First-principles data

Ni₃P₂S₈ (space group P3̄m1) by r²SCAN+rVV10 -> number of 3d electrons per nickel atom in filled states 8.7, barycentre of the filled part of the Ni 3d band referenced to the valence band edge Ev -1.29 eV, number of 3p electrons per phosphorus atom in filled states 2.8, number of 3p electrons per sulfur atom in filled states 4.5, barycentre of the filled part of the S 3p band referenced to the valence band edge Ev -3.59 eV
monoclinic LaMn₇O₁₂ by r²SCAN+U -> number of 2p electrons per oxygen atom in filled states 5.0, barycentre of the filled part of the O 2p band referenced to the Fermi energy -4.46 eV
ZrAgSi (space group P-6m2) by DFT-r2SCAN -> number of 4d electrons per zirconium atom in filled states 3.3, barycentre of the filled part of the Zr 4d band referenced to the Fermi energy -2.43 eV, number of 4d electrons per silver atom in filled states 9.7, barycentre of the filled part of the Ag 4d band referenced to the Fermi energy -6.19 eV, number of 3p electrons per silicon atom in filled states 3.1, barycentre of the filled part of the Si 3p band referenced to the Fermi energy -3.68 eV
zinc iron oxide ZnFeO₃ (space group P1̄) by r²SCAN+U -> number of 3d electrons per zinc atom in filled states 9.9, barycentre of the filled part of the Zn 3d band referenced to the valence band edge Ev -4.76 eV, number of 3d electrons per iron atom in filled states 5.6, barycentre of the filled part of the Fe 3d band referenced to the valence band edge Ev -5.67 eV, number of 2p electrons per oxygen atom in filled states 5.1, barycentre of the filled part of the O 2p band referenced to the valence band edge Ev -3.09 eV
Ag₃Au₂Ga intermetallic (space group Pmm2) by DFT-r2SCAN -> number of 4d electrons per silver atom in filled states 9.8, barycentre of the filled part of the Ag 4d band referenced to the Fermi energy -4.91 eV, number of 5d electrons per gold atom in filled states 9.7, barycentre of the filled part of the Au 5d band referenced to the Fermi energy -4.50 eV, number of 4s electrons per gallium atom in filled states 1.4, barycentre of the filled part of the Ga 4s band referenced to the Fermi energy -6.45 eV
zinc chromium tin selenide ZnCrSnSe₄ (space group Imma) by DFT-r2SCAN -> number of 3d electrons per zinc atom in filled states 10, barycentre of the filled part of the Zn 3d band referenced to the Fermi energy -7.94 eV, number of 3d electrons per chromium atom in filled states 4.7, barycentre of the filled part of the Cr 3d band referenced to the Fermi energy -2.89 eV, number of 5s electrons per tin atom in filled states 1.5, barycentre of the filled part of the Sn 5s band referenced to the Fermi energy -7.41 eV
Cs6TaP4 (space group P63mc) by r²SCAN+rVV10 -> number of 5p electrons per cesium atom in filled states 5.9, barycentre of the filled part of the Cs 5p band referenced to the Fermi energy -9.43 eV, number of 5d electrons per tantalum atom in filled states 3.8, number of 3p electrons per phosphorus atom in filled states 4.3, barycentre of the filled part of the P 3p band referenced to the Fermi energy -1.14 eV
Ta6RhPt5 (space group Immm) by DFT-r2SCAN -> number of 5d electrons per tantalum atom in filled states 4.0, barycentre of the filled part of the Ta 5d band referenced to the Fermi energy -2.74 eV, number of 4d electrons per rhodium atom in filled states 8.2, barycentre of the filled part of the Rh 4d band referenced to the Fermi energy -3.19 eV, number of 5d electrons per platinum atom in filled states 8.8, barycentre of the filled part of the Pt 5d band referenced to the Fermi energy -4.41 eV
Tl2PdBr2Cl2 (space group Cmmm) by r²SCAN+rVV10 -> number of 6s electrons per thallium atom in filled states 2.0, barycentre of the filled part of the Tl 6s band referenced to the valence band edge Ev -3.76 eV, number of 6p electrons per thallium atom in filled states 0.8, number of 4d electrons per palladium atom in filled states 8.8, barycentre of the filled part of the Pd 4d band referenced to the valence band edge Ev -2.16 eV, number of 4p electrons per bromine atom in filled states 5.3
ordered Ta₀.₈₁₂₅Nb₀.₁₈₇₅ (space group Amm2) by DFT-r2SCAN -> number of 5d electrons per tantalum atom in filled states 4.0, barycentre of the filled part of the Ta 5d band referenced to the Fermi energy -1.70 eV, number of 4d electrons per niobium atom in filled states 4.3, barycentre of the filled part of the Nb 4d band referenced to the Fermi energy -1.69 eV
K3La3ZrSe8 (space group R-3m) by r²SCAN+rVV10 -> number of 4p electrons per selenium atom in filled states 4.8, barycentre of the filled part of the Se 4p band referenced to the valence band edge Ev -1.32 eV
vuagnatite (CaAlSiO₄(OH)) by DFT-r2SCAN -> number of 3p electrons per aluminum atom in filled states 0.7, barycentre of the filled part of the Al 3p band referenced to the valence band edge Ev -4.36 eV, number of 1s electrons per hydrogen atom in filled states 0.4, barycentre of the filled part of the H 1s band referenced to the valence band edge Ev -6.64 eV, number of 3p electrons per silicon atom in filled states 0.9, barycentre of the filled part of the Si 3p band referenced to the valence band edge Ev -3.96 eV
CsSr2Br5 (space group Immm) by r²SCAN+rVV10 -> number of 5p electrons per cesium atom in filled states 6.0, barycentre of the filled part of the Cs 5p band referenced to the valence band edge Ev -7.05 eV, number of 4p electrons per bromine atom in filled states 5.8, barycentre of the filled part of the Br 4p band referenced to the valence band edge Ev -1.45 eV
C₁₈H₂₂CoN₄O₁₆ (space group P1̄) by r²SCAN+rVV10 -> number of 2p electrons per carbon atom in filled states 2.5, barycentre of the filled part of the C 2p band referenced to the valence band edge Ev -6.41 eV, number of 2p electrons per oxygen atom in filled states 4.5, barycentre of the filled part of the O 2p band referenced to the valence band edge Ev -5.12 eV
RbKH2Cl4 (space group I422) by DFT-r2SCAN -> number of 4p electrons per rubidium atom in filled states 6.0, barycentre of the filled part of the Rb 4p band referenced to the valence band edge Ev -8.17 eV, number of 3p electrons per potassium atom in filled states 6.0, barycentre of the filled part of the K 3p band referenced to the valence band edge Ev -11.31 eV, number of 1s electrons per hydrogen atom in filled states 0.5, barycentre of the filled part of the H 1s band referenced to the valence band edge Ev -4.43 eV
Nd2NiO4 (space group P42/ncm) by r²SCAN+U -> number of 5d electrons per neodymium atom in filled states 1.3, barycentre of the filled part of the Nd 5d band referenced to the valence band edge Ev -3.47 eV, number of 3d electrons per nickel atom in filled states 8.2, barycentre of the filled part of the Ni 3d band referenced to the valence band edge Ev -2.78 eV, number of 2p electrons per oxygen atom in filled states 5.0, barycentre of the filled part of the O 2p band referenced to the valence band edge Ev -2.98 eV